Compound	Symmetry	System	Functional	Remark	Isotropic ⁹¹Zr hyperfine coupling a [MHz]
m-zirconium dioxide	-	chromium-for-zirconium substitution (CrZr), charge 0, spin 1, about C1 symmetry, nucleus: Zr with 7 O at 2.06 to 2.28 Å, 3.27 Å from the atom with the most spin	DD-PBE0 on HSE06 geometries	hardly checked against measurements for such a metal; the isotropic part is numerically unsure by about 3 MHz; the isotropic part lacks core polarization	-5.22
HZO	Pc	yttrium-for-hafnium substitution adjacent to a titanium-for-hafnium substitution (YHf–TiHf), polar orthorhombic phase, Hf and Zr in alternate (001) planes, charge 0, spin 1/2, about C1 symmetry, nucleus: Zr with 7 O at 2.03 to 2.25 Å, 3.18 Å from the atom with the most spin	HSE06	hardly checked against measurements for such a metal; a lower, rearranged state exists; the isotropic part is numerically unsure by about 3 MHz; the isotropic part lacks core polarization	3.10
zircon (ZrSiO4)	-	fluorine-for-oxygen substitution (FO), charge 0, spin 1/2, about Cs symmetry, nucleus: Zr with 8 O at 2.12 to 2.31 Å, 3.63 Å from the atom with the most spin	HSE06	hardly checked against measurements for such a metal; this charge is never the stable one; much of the isotropic part may be the PAW potential's error; the isotropic part is numerically unsure by about 3 MHz; the orbital term is left out, and may be large; the isotropic part lacks core polarization	-11.7
baddeleyite-type hafnia	-	oxygen vacancy adjacent to a zirconium-for-hafnium substitution (VO–ZrHf), charge +1, spin 1/2, on the O site with 3 Hf at a mean 2.08 Å, about C1 symmetry, nucleus: Zr with 6 O at 2.03 to 2.24 Å, part of the defect and with the most spin	HSE06	the isotropic part is numerically unsure by about 3 MHz; the isotropic part lacks core polarization	-86.8
periclase (magnesia)	-	zirconium-for-magnesium substitution (ZrMg), charge 0, spin 1, about D4h symmetry, nucleus: Zr with 6 O at 2.21 to 2.28 Å, part of the defect and with the most spin	DD-PBE0 on HSE06 geometries	hardly checked against measurements for such a metal; much of the isotropic part may be the PAW potential's error; the isotropic part is numerically unsure by about 3 MHz; the orbital term is left out, and may be large; the isotropic part lacks core polarization	146